Simulation summary

At the HSE06+D3(BJ) level, MoV3S8 in P1 shows a max. atomic spin moment m_s of 1.144 μB.
At the DFT (LDA) level, a (11-20)-oriented Zr2O surface in P-3m1 (8.2 Å film) shows a density of states N(E) averaged over approximately E_F ± 0.2 eV of 0.684 states/eV per atom.
At the r2SCAN+D3(BJ) level, the (100) surface of AlBP2 in Pmn21 (8.6 Å film) shows an electron affinity (EA) of 3.9 eV.
At the hybrid DFT (HSE06) level, a (110)-oriented Au3In2Bi2 surface in C2/m (12.2 Å film) shows a density of states N(E) averaged over approximately E_F ± 0.2 eV of 0.341 states/eV per atom.
According to mBEEF, a (110)-oriented WCoPt surface in Imm2 (10.9 Å film) has a density of states N(E) averaged over approximately E_F ± 0.2 eV of 0.840 states/eV per atom.
At the DFT (r2SCAN) level, MgAlGaO4 in Imma shows a Voigt–Reuss–Hill shear modulus of 96.12 GPa, a VRH Young's modulus of 247.7 GPa, a mixing enthalpy with respect to Fd-3m MgAl2O4 and Fd-3m MgGa2O4 of 8.426 meV per atom, a VRH Poisson's ratio of 0.289, a polycrystalline P-wave velocity of 8.548 km/s and an isotropic aggregate V_S of 4.659 km/s.
According to DFT-PBEsol, a (110)-oriented Au3Cu2Ge surface in P4/mmm (6.6 Å film) has a vacuum work function of 5.0 eV.
According to hybrid DFT (HSE06), a (110)-oriented film of boron arsenide (about 12 Å thick, with N for the outermost As) has a computed minimum direct band gap of 0.586 eV.
At the mBEEF level, Nb2Cr3Si in P63/mmc shows a density of states N(E) averaged over approximately E_F ± 0.4 eV of 0.554 states/eV per atom.
At the hybrid DFT (HSE06) level, pseudobrookite Sc2TiO5 shows a computed energy band gap of 5.0 eV.
According to r2SCAN-L, a neutral Se vacancy (site 2 of 2) in Sc4PSe2S in P2/m (32-atom cell, from the pure elements) (remark: doubtful: it includes the strain energy of another functional's geometry) has a defect formation enthalpy ΔH_f of 4.0 eV.
According to MS1, a neutral H interstitial in Li5IrO4 in C2/m (30-atom cell, from the pure elements) (remark: doubtful: it includes the strain energy of another functional's geometry) has a defect formation enthalpy ΔH_f of 0.1 eV.
According to r2SCAN+D3(BJ), a neutral barium monovacancy in BaP2O4H4 in Ccce (44-atom cell) has an average outward relaxation of the first-neighbor shell around the defect of 0.457 Å and a maximum displacement of a host atom from its unrelaxed position of 0.595 Å.
At the mBEEF level, ordered In0.25Al0.25Ga0.5P0.75As0.25 in Pm shows a CBM effective mass of 0.12 m₀.
According to hybrid DFT (HSE06), ordered Zn0.125Cd0.875S0.25Se0.5Te0.25 in Imm2 has a computed energy band gap of 1.0 eV.
At the DFT-PBEsol level, TaMo3W2Al2 in I4mm shows an atomic volume of 16 Å^3/atom.